DFT results

Task: estimate the PBEsol ΔSCF on r2SCAN+rVV10 geometries result for a C atom (in C2H6N; bonded to 3 H and N; one of 2 alike) of the adsorbed product of the step SiH(NMe2)3 → SiH(NMe2)2* + NMe2* on Ge(100)-p(2×2) (clean, buckled dimers) (coverage 0.78 × 10¹⁴ cm⁻²) (remark: not checked against measurements; the product may have lower forms).
Answer: ΔE$_B$(C 1s) relative to gas-phase 3DMAS (C bound to 3 H and N) -1.11 eV

Task: estimate the r2SCAN ΔSCF on r2SCAN+rVV10 geometries result for a C atom (bonded to H and 2 C, and to Mo of the surface; C-C 1.45 Å, C-surface Mo 2.20 Å; one of 3 alike) of intact adsorbed aniline on Mo(110) (clean surface) (coverage 0.89 × 10¹⁴ cm⁻²) (remark: not checked against measurements).
Answer: core-level C 1s binding-energy shift (relative to C bonded to H and 2 C in gaseous aniline, a mean over 3 such atoms, after adding the adsorbate-free surface's work function) -0.88 eV, initial-state part of the C 1s shift (relative to C bonded to H and 2 C in gaseous aniline, a mean over 3 such atoms, after adding the adsorbate-free surface's work function) 1.80 eV and final-state (screening) part of the C 1s shift (relative to C bonded to H and 2 C in gaseous aniline, a mean over 3 such atoms, after adding the adsorbate-free surface's work function) -2.68 eV

Task: estimate the PBEsol ΔSCF on r2SCAN+rVV10 geometries result for a C atom (in C8H8O2Ru; bonded to H, 2 C and Ru; one of 4 alike) of reacted tricarbonyl(1,3-cyclohexadiene)ruthenium (split into C8H8O2Ru (on Cu) and CO (on Cu)) on Cu(111) (clean surface) (coverage 1.14 × 10¹⁴ cm⁻²) (remark: not checked against measurements; other products may be lower).
Answer: core-level C 1s binding-energy shift (relative to C bonded to H, 2 C and Ru in gaseous Ru(chd)(CO)3, a mean over 4 such atoms, after adding the adsorbate-free surface's work function) -1.69 eV

Q: What does PBEsol ΔSCF on r2SCAN+rVV10 geometries give for a C atom (in C4H10Al; bonded to 3 H and C; C-C 1.55 Å) of reacted AlEt3 (split into C4H10Al (on Al and N) and C2H5 (on Al)) on AlN(10$\bar{1}$0) (clean surface) (coverage 1.08 × 10¹⁴ cm⁻²) (remark: not checked against measurements; other products may be lower)?
A: The carbon 1s core-electron binding energy shift (ΔCEBE) relative to the C site bonded to 3 H and one C in gaseous Al(C2H5)3 is -0.40 eV.

Q: What does HSE06 ΔSCF on r2SCAN+rVV10 geometries give for a C atom (bonded to 3 H and N; one of 4 alike) of intact adsorbed SiMe2(NMe2)2 on fluorinated monoclinic HfO2(001), with 7.6 bridging F per nm² (coverage 0.95 per nm²) (remark: not checked against measurements; one of several forms of this termination; the surface is metastable, as it has a lower form)?
A: The C 1s binding energy shift relative to C bonded to 3 H and one N in gas-phase SiMe2(NMe2)2 is 0.29 eV.

Q: What does PBEsol ΔSCF on r2SCAN+rVV10 geometries give for a C atom (bonded to 3 H and C; one of 2 alike) of intact adsorbed AlMe2(OiPr) on a-Al$_2$O$_3$ (7.2 F/nm²) (coverage 0.90 × 10¹⁴ cm⁻²) (remark: not checked against measurements; one small patch, and a learned potential made the glass; the surface is metastable, as it has a lower form; a bond of the surface opens)?
A: The ΔE$_B$(C 1s) vs. C bonded to 3 H and C in AlMe2(OiPr)(g) is 0.28 eV.

Task: estimate the PBEsol ΔSCF on r2SCAN+rVV10 geometries result for a C atom (bonded to O and 2 C, and to Pt of the surface) of intact adsorbed acetylacetone (enol) on Pt(111) (clean surface) (coverage 0.94 × 10¹⁴ cm⁻²) (remark: not checked against measurements).
Answer: core-level C 1s binding-energy shift (relative to C bonded to O and 2 C in gaseous Hacac, 1.25, 1.43 and 1.50 Å from its heavy neighbours, after adding the adsorbate-free surface's work function) -1.56 eV

Task: estimate the PBEsol ΔSCF on r2SCAN+rVV10 geometries result for a C atom (bonded to 2 H, N and C; one of 4 alike) of intact adsorbed Hf(NEtMe)4 on Ir(111) (clean surface) (coverage 0.63 × 10¹⁴ cm⁻²) (remark: not checked against measurements; a charge-transfer final state, so the main line may lie higher).
Answer: core-level C 1s binding-energy shift (relative to C bonded to 2 H, N and C in gaseous Hf(NEtMe)4, after adding the adsorbate-free surface's work function) 0.34 eV

Task: estimate the r2SCAN ΔSCF on r2SCAN+rVV10 geometries result for a C atom (in C7H5O2Ru; bonded to H, 2 C and Ru; one of 5 alike) of the adsorbed product of the step O-H* + RuCpEt(CO)2 → O-Ru(C5H5)(CO)2* + C2H6 on α-cristobalite SiO$_2$(101) slab with single (Q3) silanols at a coverage of 4.9 nm⁻² (coverage 0.61 × 10¹⁴ cm⁻²) (remark: not checked against measurements; the product may have lower forms).
Answer: core-level C 1s binding-energy shift (relative to C bonded to H, 2 C and Ru in gaseous RuCpEt(CO)2) 0.62 eV

Q: What does RPBE ΔSCF on r2SCAN+rVV10 geometries give for a C atom (bonded to 3 H and Al, and to W of the surface) of intact adsorbed AlMe2Cl on W(110) (clean surface) (coverage 0.88 × 10¹⁴ cm⁻²) (remark: not checked against measurements; at best metastable, as a reacted form is lower)?
A: The ΔBE(C 1s) vs. C bonded to 3 H and Al in AlMe2Cl(g) (adsorbate-free surface work function added) is -1.79 eV.

Q: What does r2SCAN ΔSCF on r2SCAN+rVV10 geometries give for a C atom (in CH3Zn; bonded to 3 H and Zn) of reacted ZnMe2 (split into CH3Zn (on Co) and CH3 (on Co)) on Co(0001) (clean surface) (coverage 1.19 × 10¹⁴ cm⁻²) (remark: not checked against measurements; other products may be lower; the hole is probably overscreened in this small cell; a charge-transfer final state, so the main line may lie higher)?
A: The ΔBE(C 1s) + Φ(adsorbate-free surface), relative to C coordinated to 3 H and one Zn in gaseous ZnMe2 is -1.47 eV and the final-state (screening) part of the C 1s shift (relative to C bonded to 3 H and Zn in gaseous ZnMe2, after adding the adsorbate-free surface's work function) is -2.11 eV.

Q: What does HSE06 ΔSCF on r2SCAN+rVV10 geometries give for a C atom (in C4H10Al; bonded to 2 H, C and Al) of reacted AlEt3 (split into C4H10Al (on Ga and O) and C2H5 (on Ga)) on bare β-Ga2O3(010) (coverage 0.73 per nm²) (remark: not checked against measurements; the surface is metastable, as it has a lower form; other products may be lower)?
A: The carbon 1s core-electron binding energy shift (ΔCEBE) from C bonded to 2 H, C and Al in an isolated Al(C₂H₅)₃ molecule is 0.09 eV.

Task: estimate the HSE06 ΔSCF on r2SCAN+rVV10 geometries result for a C atom (in CH3O; bonded to 3 H and O) of the adsorbed product of the step OH* + MeOH → OMe* + H2O on TiO$_2$(001) (anatase, hydroxylated, terminal OH at 4.7 nm⁻²) (coverage 0.78 × 10¹⁴ cm⁻²) (remark: not checked against measurements; the real surface's full reconstruction is left out; the product may have lower forms).
Answer: BE(C 1s) − BE(1s of C bonded to 3 H and O in gaseous MeOH) -0.82 eV

Task: estimate the HSE06 ΔSCF on r2SCAN geometries result for a single vacancy next to H in an interstitial position ($\mathrm{v_{C}}$–$\mathrm{H_{i}}$) in cubic diamond (carbon) (charge -3, atom: C with 3 C at 1.48 Å, 1.7 Å from the defect) (remark: such values missed their lab check; one k-point can split like atoms by about 0.3 eV).
Answer: C 1s core-level shift (CLS) referenced to the ideal bulk crystal -6.25 eV

Task: estimate the HSE06 ΔSCF on r2SCAN+rVV10 geometries result for a C atom (in C8H19N2Ta; bonded to N and 3 C) of the adsorbed product of the step O-H* + O-Ta(NtBu)(NEt2)2* → (O)2Ta(NtBu)(NEt2)* + HNEt2 (earlier: Ta(NtBu)(NEt2)3 binds at O-H and loses NEt2 as HNEt2) on OH-terminated amorphous Ta$_2$O$_5$ (4.7 OH nm⁻²) (coverage 0.79 × 10¹⁴ cm⁻²) (remark: not checked against measurements; one small patch, and a learned potential made the glass; the surface is metastable, as it has a lower form; the product may have lower forms).
Answer: core-level C 1s binding-energy shift (relative to C bonded to N and 3 C in gaseous Ta(NtBu)(NEt2)3) -0.68 eV

Q: What does RPBE ΔSCF on r2SCAN+rVV10 geometries give for a C atom (in C9H15Pt; bonded to H, 2 C and Pt, and to Ru of the surface; C-C 1.46 to 1.48 Å, C-Pt 2.41 Å, C-surface Ru 2.32 Å; one of 2 alike) of the adsorbed product of the step Pt(MeCp)Me3 → C9H15Pt* + H* (Pt(MeCp)Me3 dissociates at a C-H bond of the ring's methyl) on Ru(0001) (clean surface) (coverage 0.99 × 10¹⁴ cm⁻²) (remark: not checked against measurements; the product may have lower forms)?
A: The core-level C 1s binding-energy shift (relative to C bonded to H, 2 C and Pt in gaseous Pt(MeCp)Me3, C-C 1.43 Å, C-Pt 2.33 Å, after adding the adsorbate-free surface's work function) is -0.06 eV.

Task: estimate the PBEsol ΔSCF on r2SCAN+rVV10 geometries result for a C atom (bonded to 2 Si and 3 Ti of the surface) of reacted CF (split into C (on Si and Ti) and F (on Ti)) on clean C54-TiSi$_2$(001) slab (coverage 0.64 × 10¹⁴ cm⁻²) (remark: not checked against measurements; the thin slab distorts; the surface is metastable, as it has a lower form; other products may be lower).
Answer: work-function-corrected C 1s binding energy shift vs. C with 4 bonded H neighbours in CH$_4$ vapour (Φ of the adsorbate-free surface added) -4.05 eV

Q: What does r2SCAN ΔSCF on r2SCAN+rVV10 geometries give for a C atom (bonded to O and Co; one of 2 alike) of intact adsorbed dicobalt hexacarbonyl tert-butylacetylene on uncovered, distorted (100) face of TaN in its cubic phase (coverage 0.65 × 10¹⁴ cm⁻²) (remark: not checked against measurements; the thin slab distorts; the surface is metastable, as it has a lower form; a lower magnetic state wasn't used; partly dissociated, with a bond stretched by over 18%; the slab is probably too thin, so it may be 0.4 eV off)?
A: The core-level C 1s binding-energy shift (relative to C bonded to O and Co in gaseous CCTBA, a mean over 6 such atoms, after adding the adsorbate-free surface's work function) is -3.74 eV, the initial-state part of the C 1s shift (relative to C bonded to O and Co in gaseous CCTBA, a mean over 6 such atoms, after adding the adsorbate-free surface's work function) is -1.50 eV and the final-state (screening) part of the C 1s shift (relative to C bonded to O and Co in gaseous CCTBA, a mean over 6 such atoms, after adding the adsorbate-free surface's work function) is -2.24 eV.

Q: What does HSE06 ΔSCF on r2SCAN+rVV10 geometries give for a C atom (in C2H3O2; bonded to 2 O and C) of the adsorbed product of the step OH* + AcOH → OAc* + H2O on hydroxylated rutile SnO$_2$(110) with terminal OH groups at 4.7 per nm² and bridging OH groups at 4.7 per nm² (coverage 0.78 × 10¹⁴ cm⁻²) (remark: not checked against measurements; the product may have lower forms)?
A: The ΔE$_B$(C 1s) relative to C coordinated by 2 O and one C in AcOH gas is -1.26 eV.

Task: estimate the HSE06 ΔSCF on r2SCAN+rVV10 geometries result for a C atom (in C8H20N3W; bonded to N and 3 C; one of 2 alike) of the adsorbed product of the step N-W(NtBu)2(NMe2)* + NH3 → N-W(NtBu)2(NH2)* + HNMe2 (earlier: W(NtBu)2(NMe2)2 binds at N-H and loses NMe2 as HNMe2) on β-Si$_3$N$_4$(0001) surface with 6.0 NH$_2$ and 6.0 NH groups per nm² (coverage 0.67 × 10¹⁴ cm⁻²) (remark: not checked against measurements; the product may have lower forms).
Answer: core-level C 1s binding-energy shift (relative to C bonded to N and 3 C in gaseous W(NtBu)2(NMe2)2) -0.84 eV

Q: What does HSE06 ΔSCF on r2SCAN geometries give for C incorporated on the N sublattice next to O incorporated on the N sublattice ($\mathrm{C_{N}}$–$\mathrm{O_{N}}$) in h-boron nitride (P6$_3$/mmc) (at the measured lattice, charge 0, atom: C with 3 B at 1.43 to 1.48 Å, part of the defect) (remark: such values missed their lab check)?
A: The C 1s core-level binding energy shift relative to substitutional C on the N site in charge state -1 is 1.37 eV.

Q: What does HSE06 ΔSCF on r2SCAN+rVV10 geometries give for a C atom (bonded to H and 2 C; one of 3 alike) of intact adsorbed HfCp(NMe2)3 on hydroxylated monoclinic ZrO$_2$($\bar{1}$11) surface (4.5 bridging OH/nm²) (coverage 0.75 × 10¹⁴ cm⁻²) (remark: not checked against measurements; partly dissociated, with a bond stretched by over 18%; at best metastable, as a reacted form is lower; a bond of the surface opens)?
A: The ΔE$_B$(C 1s) vs. C bonded to H, 2 C and Hf in HfCp(NMe2)3(g) is -1.75 eV.

Q: What does all-electron r2SCAN ΔSCF on r2SCAN+rVV10 geometries give for a C atom (bonded to 2 H and 2 C; one of 2 alike) of gaseous tetrahydrofuran (THF) (free molecule)?
A: The C 1s core-level shift with respect to C bound to 4 H atoms in gaseous CH$_4$ is -0.04 eV.

Q: What does PBEsol ΔSCF on r2SCAN+rVV10 geometries give for a C atom (in C3H9Si; bonded to 3 H and Si, and to Cu of the surface) of reacted SiMe3Cl (split into C3H9Si (on Cu and O) and Cl (on Cu)) on Cu$_2$O(111) (clean surface) (coverage 0.81 × 10¹⁴ cm⁻²) (remark: not checked against measurements; another termination may be more stable; the surface is metastable, as it has a lower form; includes a rearrangement of the slab; other products may be lower)?
A: The ΔBE(C 1s) vs. C bonded to 3 H and 1 Si in Me3SiCl(g) is -0.52 eV.

Task: estimate the PBEsol ΔSCF on r2SCAN+rVV10 geometries result for a C atom (in C6H18N3Sn; bonded to 3 H and N; one of 6 alike) of the adsorbed product of the step O-H* + Sn(NMe2)4 → O-Sn(NMe2)3* + HNMe2 on (OH + H)/Si(100)-(2×1) (one pair per dimer, all OH on one side of the row) (coverage 0.85 × 10¹⁴ cm⁻²) (remark: not checked against measurements; the surface is metastable, as it has a lower form; the product may have lower forms).
Answer: C 1s binding energy shift with respect to C bound to 3 H and one N in gas-phase TDMASn -0.36 eV

Task: estimate the r2SCAN ΔSCF result for C incorporated on the O sublattice next to W incorporated on the Hf sublattice ($\mathrm{C_{O}}$–$\mathrm{W_{Hf}}$) in HZO (HfZrO$_4$) (Pc) (polar orthorhombic phase, Hf and Zr in alternate (001) planes, charge -2, on the O site with 2 Hf at 2.13 to 2.25 Å and 2 Zr at 2.13 to 2.26 Å, atom: C with 1 W at 1.87 Å, 2 Zr at 2.19 to 2.26 Å and 1 Hf at 2.25 Å, part of the defect) (remark: such values missed their lab check).
Answer: C 1s core-level binding energy shift relative to substitutional C on the O site in charge state -2 1.07 eV, initial-state contribution to the C 1s core-level shift relative to substitutional C on the O site in charge state -2 1.06 eV and final-state component of the C 1s CLS (vs. C_O with q = -2) 0.01 eV